Simulation summary

DFT-r2SCAN predicts that BaHfO8P2 (space group C2/m) (+1.5% uniaxial strain along [001], other dimensions held) has an energy relative to the unstrained structure of 1.172 meV per atom and a σ_uniaxial (tensile > 0) of 1.655 GPa.

DFT (LDA) gives AlO6Pb2Ta (space group Fm-3m) (-2% biaxial strain in the (001) plane) an energy relative to the unstrained structure of 10.98 meV per atom and a mean in-plane stress σ∥ (positive = tensile) of -7.658 GPa.

rVV10 predicts that monoclinic arsenic selenide (space group P2_1/c) (-1% uniaxial strain along [001]) has an energy relative to the unstrained structure of 0.608 meV per atom and a σ_uniaxial (tensile > 0) of -0.681 GPa.

EAM (force field) predicts that Pt5Ta (space group C2/m) (-3% biaxial strain in the (001) plane) has an energy relative to the unstrained structure of 11.39 meV per atom and a mean in-plane stress σ∥ (positive = tensile) of -4.066 GPa.